First-principles data

Calculations on the gas-phase ion-pair formation e⁻ + NbCl5(PH3) → NbCl5⁻ + PH3⁺ + e⁻ with ωB97M-V//ωB97X-D3(BJ) (remark: not checked against measurements) yield a thermochemical threshold energy at 0 K of 6.97 eV. Calculations on an isolated pair of neutral Rb and Tl atoms (lowest electronic state found, relative to the separate atoms) with scalar-relativistic r²SCAN (remark: not checked against measurements; lacks spin-orbit coupling, which matters here) yield an interaction energy (1.8 Å apart) of 13.48 eV, an interaction energy (2 Å apart) of 6.820 eV, an interaction energy (2.2 Å apart) of 3.344 eV, an interaction energy (2.4 Å apart) of 1.503 eV, an interaction energy (2.6 Å apart) of 0.546 eV and an interaction energy (2.8 Å apart) of 0.080 eV. With hybrid DFT (HSE06), we obtain for Sb on Al's site in alpha-Al2O3 [R-3c] (net spin 1 μB at charge +1 and 0 μB at charge 0) (remark: one charge is never the lowest (negative U); from an extrapolated curve; such barriers missed their lab check, and real ones can be far lower) a classical capture barrier from the configuration-coordinate curves (electron capture at charge +1) of 0.98 eV. With rev-vdW-DF2, we obtain for an ordered monolayer of the thiol C4H10S (R-SH → RS* + H*, R = butyl, H* on a surface anion) on bare Cu2O(111) (3.23 molecules per nm², 1 per cell) (remark: this kind of calculation missed its lab check; such tilts were far too large; a non-stoichiometric surface may be more stable; includes a rearrangement of the surface) a tilt of the tails from the surface normal of 50 degrees. With LAK on r²SCAN geometries, we obtain for an O atom (bonded to 1 In, 1 Ga and 1 Zn; 3.22 Å from the defect) at an O vacancy holding two H (charge +2; as one H on metal and a hydroxyl; the missing O was bonded to 2 In and 1 Zn; nearest metals In at 2.0 Å, Zn at 2.5 Å, Zn at 2.8 Å, Zn at 3.7 Å and Ga at 4.0 Å) in reduced-density amorphous InGaZnO4 (ρ = 4.75 g cm⁻³) (remark: such values missed their lab check; a learned potential made the glass; includes a lasting rearrangement of the glass) a quadrupole coupling C_Q of ¹⁷O of 5.36 MHz. With RPBE + a Boltzmann size-effect model, we obtain for Li2PdIn intermetallic [#216] (Fuchs–Sondheimer p = 0, no grain-boundary scattering, averaged over orientations) (remark: not checked against measurements; its bulk resistivity comes from a calculation that missed its lab check) a thin-film resistivity at 295 K (5 nm thick) of 18.5 μΩ cm, a thin-film resistivity at 295 K (10 nm thick) of 14.1 μΩ cm, a thin-film resistivity at 295 K (20 nm thick) of 11.7 μΩ cm and a thin-film resistivity at 295 K (50 nm thick) of 10.4 μΩ cm. With r²SCAN+rVV10, we obtain for a bilayer of α-In2Se3-type Ga2S3 (fourfold side down) on α-In2Se3-type Ga2S3 (fourfold side up) sliding from AcBbA BcCaB to AcBbA CaAbC stacking (stacking order: bottom → top, anions: uppercase) (remark: not checked against measurements) a 2D elastic constant C12 of one layer of 47.9 N/m. With HSE06 on r²SCAN+rVV10 geometries, we obtain for magnesium-doped ZrO2 in the polar Pca2_1 phase, Mg on 3.12% of cation sites with compensating V_O on 1.56% of O sites ((001) epitaxial film, -2% biaxial strain, alloy modeled by one Zr31MgO63 SQS) (remark: not checked against measurements) a theoretical band gap (counting any defect levels) of 5.18 eV. Calculations on the reaction Sb(CH3)3(g) → Sb(CH3)2* + CH3* (dissociative adsorption) at two bonded surface atoms (bare Ge and bare Ge) on otherwise H-terminated Ge(110) (A = 1.36 nm² per surface cell) with RPBE//r²SCAN+rVV10 (remark: not checked against measurements) yield an adsorption energy before reaction (negative if bound) of -0.14 eV and a reaction energy (from the separated reactants to the product) of -0.84 eV. With DFT (r2SCAN), we obtain for the jump of one host Pd atom into a neighboring Pd vacancy in Pd2Al3 [P-3m1] (4.22 Å jump with fractional vector 1, 1, 0) (remark: not checked against measurements; the jump passes through an intermediate minimum) an energy barrier of 2.40 eV. Calculations on Te-substituted Pca2₁ Hf0.5Zr0.5O2, 6.25% of cation sites (unstressed, disorder represented by a single Hf15Zr15Te2O64 quasirandom cell) with r²SCAN+rVV10 yield an effective coordination number of O of 3.4 and a mean bond length of O of 2.136 Å. Calculations on MoCl⁺ formation from gas-phase MoClI (e⁻ + MoClI → MoCl⁺ + I + 2e⁻) with CCSD(T)//ωB97X-D3(BJ) (remark: not checked against measurements; includes a large, rough spin-orbit shift) yield a thermochemical threshold energy at 0 K of 10.77 eV. With harmonic transition-state theory on RPBE//rev-vdW-DF2, we obtain for the reaction Ti(N(CH3)2)4* → Ti(N(CH3)2)3* + N(CH3)2* on Si-terminated TiSi(210) (axes b < c < a) (remark: the barrier may be too low, as DFT didn't follow the whole path; the reactant is unbound in this method, so this means little) a log10 of the forward rate constant in s⁻¹ (200 °C) of 12.5, a log10 of the forward rate constant in s⁻¹ (300 °C) of 12.4 and a log10 of the forward rate constant in s⁻¹ (400 °C) of 12.3. With a collision-limit estimate on PBE0-D3(BJ), we obtain for the gas-phase reaction Cu(nacnac)(CNMe) → Cu(nacnac) + CNMe (CNMe: methyl isocyanide, nacnac: N,N'-dimethyl-2,4-pentanediiminato) (remark: not checked against measurements) a log10 of an upper bound on the high-pressure rate constant in s⁻¹ (200 °C) of 0.7, a log10 of an upper bound on the high-pressure rate constant in s⁻¹ (300 °C) of 3.6 and a log10 of an upper bound on the high-pressure rate constant in s⁻¹ (400 °C) of 5.6. With rev-vdW-DF2, we obtain for the reaction IrH(PF3)4(g) + SiHCl3(g) + 1/2 H2(g) → IrSi(s) + 4 PF3(g) + 3 HCl(g) (remark: this method missed its lab check, putting depositions too far uphill) an electronic reaction energy of 2.89 eV, a reaction free energy with each gas at 1 bar (200 °C) of -0.67 eV, a reaction free energy with each gas at 1 bar (300 °C) of -1.35 eV and a reaction free energy with each gas at 1 bar (400 °C) of -2.02 eV. With hybrid DFT (HSE06), we obtain for V_O near the orthorhombic Hf0.5Zr0.5O2(100)/amorphous Al2O3 interface (0.0 Å deep in the a-Al2O3 layer measured from interface 1, bonded to 2 Al, 1 Hf and 1 Zr) (remark: one site in one model; this method missed its lab check) an isotropic Zr-91 hyperfine coupling of the atom with the most spin (charge state -1) of 60.9 MHz. With RPBE//rev-vdW-DF2, we obtain for adsorbed AlH2Cl on Al-terminated Al3Ta(110) (remark: the same calculation in rev-vdW-DF2 missed its lab check on binding energies) a harmonic free energy of adsorption at 10 Pa (200 °C) of -0.33 eV, a harmonic free energy of adsorption at 10 Pa (300 °C) of -0.07 eV and a harmonic free energy of adsorption at 10 Pa (400 °C) of 0.19 eV. Calculations on the P42/mnm phase of SnO2 containing 1.7×10²¹ germanium atoms per cm³ in place of 6.25% of its tin atoms (periodic dopants in charge state q = 0, undoped lattice parameters from r2SCAN, w/o SOC) with DFT (r2SCAN) (remark: the same calculation in HSE06 missed its lab check) yield a theoretical change in the band gap on doping (between the host-like band edges) of -0.200 eV. With DFT (r2SCAN), we obtain for an In atom (neighbours O at 2.07, 2.13, 2.14, 2.16 and 2.31 Å; nearest metal Zn at 3.04 Å; 4.37 Å from the defect) at an O vacancy (charge +1; the missing O was bonded to 3 Zn; nearest metals Zn at 1.7 Å, Zn at 1.8 Å, Zn at 2.1 Å, Zn at 2.9 Å and Zn at 3.2 Å) in non-crystalline In-Zn oxide of metal composition In:Zn = 1:2 (remark: not checked against measurements; a learned potential made the glass; it may ionize in a larger cell; this method's Ga and In couplings were 30 to 70% too small in two measured radicals; the isotropic part lacks core polarization; this form is never the stable one in HSE06) an isotropic ¹¹⁵In hyperfine coupling of 85.5 MHz, a principal ¹¹⁵In hyperfine value (smallest in size) of 84.4 MHz, a principal ¹¹⁵In hyperfine value (middle in size) of 84.9 MHz and a principal ¹¹⁵In hyperfine value (largest in size) of 87.3 MHz. Calculations on Si–O bond cleavage in Si(OH)3-OSiF3 (a cluster model of SiO2) by HF2⁻ in aqueous solution (plus 3 explicit H2O, etchant conc. 1 M, proceeding associatively) with r²SCAN-D4/SMD//B3LYP-D4 (remark: this method missed its lab check; the change with temperature is unreliable) yield a log10 of the Eyring rate per bond in s⁻¹ (80 °C, 1 mol/L of etchant) of 8.2. Calculations on Co replacing Ga in gallium nitride (GaN) (defect conc. 1E20/cm3, q = -1, 3 unpaired e⁻, directional avg., excl. free-carrier scattering) with HSE06 (partly with r²SCAN force constants) + T-matrix and Boltzmann transport (remark: the same calculation in r2SCAN missed its lab check on dopants that give free carriers; the defect's scattering is probably a little low; leaves out scattering by the defect's spin or reorientation) yield a lattice thermal conductivity at 200 K of 317 W/(m K), a lattice thermal conductivity at 400 K of 144 W/(m K) and a lattice thermal conductivity at 600 K of 93.7 W/(m K). Calculations on B at the Ru(0001)/Si-terminated 3C-SiC(111) coincidence interface (1 solute per 0.76 nm², 4:3 surface unit cell match, twist angle 30°, SiC strain 1.4% and 1.4%) with DFT-PBEsol (remark: not checked against measurements; an idealized interface, with no sites tried inside the SiC) yield a segregation energy from an interstitial site in bulk Ru (negative if bound) (most stable site) of -1.55 eV. Calculations on the gas-phase reaction SiCl3(CH2CH2CH3) + SiH3OSiOSiH3 → SiCl(OSiH3)2(SiCl2(CH2CH2CH3)) (second reactant: a molecular model of a twofold Si, which is a silylene; surface modeled: silica) with transition-state theory with Eckart tunneling on ωB97M-V//ωB97X-D3(BJ) (remark: not checked against measurements) yield a log10 of the rate constant in cm³ molecule⁻¹ s⁻¹ (100 °C, high-pressure limit) of -23.8, a log10 of the rate constant in cm³ molecule⁻¹ s⁻¹ (200 °C, high-pressure limit) of -22.1, a log10 of the rate constant in cm³ molecule⁻¹ s⁻¹ (300 °C, high-pressure limit) of -21.0 and a log10 of the rate constant in cm³ molecule⁻¹ s⁻¹ (400 °C, high-pressure limit) of -20.2. Calculations on anatase TiO2 co-doped with 2 Sc on Ti and 2 Cl on O sites per 8 formula units (most stable configuration found, cell and ions fully relaxed, P1 symmetry, ideal anatase axes (a ≤ b), single-domain response at fixed strain, T = 0 K) with r²SCAN+rVV10 with PBEsol's Born charges and ε∞ (remark: this method missed its lab check) yield a lowest principal static permittivity of 9.79, a middle principal static permittivity of 35.1 and a highest principal static permittivity of 37.6. Calculations on an interstitial O2 molecule in a-InGaZnO of composition In:Ga:Zn = 5:1:3 (at a site beside a void where it rests at charge 0 as a triplet O2 molecule, with O bonded to Zn at 2.47 Å, In at 2.64 Å, and O bonded to Zn at 2.40 Å) with HISS (remark: a learned potential made the glass; not checked against measurements, and a related check on crystals missed; one site in one model; includes a lasting rearrangement of the glass) yield a transition level below conduction band (0/-1) of 1.51 eV and a transition level below conduction band (-1/-2) of 0.83 eV. With a collision-limit estimate on CCSD(T)//PBE0-D3(BJ), we obtain for the gas-phase reaction SnH3(OtBu) → SnH3 + OtBu (remark: not checked against measurements) a log10 of an upper bound on the high-pressure rate constant in s⁻¹ (200 °C) of -18.6, a log10 of an upper bound on the high-pressure rate constant in s⁻¹ (300 °C) of -12.1 and a log10 of an upper bound on the high-pressure rate constant in s⁻¹ (400 °C) of -7.6. With DFT (r2SCAN), we obtain for C at an interstitial site in beta-Si3N4 (q = -2, 3-fold coordinated N site, host N–Si bond lengths 1.73–1.74 Å) a Bader charge of N (one atom 3.5 Å from the defect's centre) of -2.32 e and a Bader charge of N (one atom 4.3 Å from the defect's centre) of -2.28 e. Calculations on the vacancy-O pair (V_{N}–O_{N}) in aluminum nitride (AlN) (charge +1, spin 1/2, about Cs symmetry, nucleus: Al with 3 N at 1.88 to 1.92 Å, 2.92 Å from the atom with the most spin) with hybrid DFT (HSE06) yield a quadrupole coupling eQVzz/h of ²⁷Al of 9.07 MHz, a field-gradient asymmetry η of 0.14, a net spin on the atom (in its Voronoi cell) of 0.100 electrons, a net s spin on the atom (in its PAW sphere) of 0.004 electrons, a net p spin on the atom (in its PAW sphere) of 0.012 electrons and a net d spin on the atom (in its PAW sphere) of 0.011 electrons. With ωB97M-V/C-PCM//B3LYP-D4, we obtain for Sn–O bond cleavage in Sn(OH)3-OSn(OH)3 (a cluster model of SnO2) by OH⁻ in aqueous solution (1 further explicit water, etchant at 1 mol/L, hydrolysis) (remark: this method missed its lab check; includes the metal's uptake of water; the metal may hold too few waters; with so few waters the separated reactants lie too high, so the etchant seems too reactive; forms with a further bridge, which can be much lower, were left out) a Gibbs energy of the reactant complex relative to the separated reactants (25 °C) of -172.5 kJ/mol, a Gibbs energy of the transition state relative to the separated reactants (Sn-O breaks, 25 °C) of -125.1 kJ/mol and a Gibbs energy of the product complex relative to the separated reactants (25 °C) of -123.8 kJ/mol. With r²SCAN + T-matrix and Boltzmann transport, we obtain for Cl replacing As in indium arsenide (InAs) (defect charge +2, concentration 1e20 cm⁻³, carrier-phonon scattering not included) (remark: this method missed its lab check on dopants that give free carriers; the defect's scattering is probably a little low; the host's gap nearly or wholly closes in this functional) a mean phonon-defect scattering rate from the force-constant change alone (0.5 THz) of 0.32 ns⁻¹, a mean phonon-defect scattering rate from the force-constant change alone (1 THz) of 14 ns⁻¹, a mean phonon-defect scattering rate from the force-constant change alone (1.5 THz) of 50 ns⁻¹ and a mean phonon-defect scattering rate from the force-constant change alone (2 THz) of 71 ns⁻¹. Calculations on monoclinic P21/c HfO2 doped with 6.25% Si on the cation sites (unstressed, disorder represented by a single Hf30Si2O64 quasirandom cell) with DFT (r2SCAN) (remark: not checked against measurements) yield an energy relative to the polar Pca21 phase of -57.9 meV per formula unit. With hybrid DFT (HSE06), we obtain for Ti-substituted Pca2₁ Hf0.5Zr0.5O2, 3.12% of cation sites (zero stress, single Zr16Hf15TiO64 SQS, single domain, axis 1 ∥ long axis, axis 3 ∥ P (fluorite reference)) (remark: not checked against measurements) a piezoelectric constant e33 of -1.55 C/m², a piezoelectric constant e31 of -2.44 C/m², a piezoelectric constant e32 of -1.85 C/m², a piezoelectric constant e15 of -0.44 C/m² and a piezoelectric constant e24 of 0.55 C/m².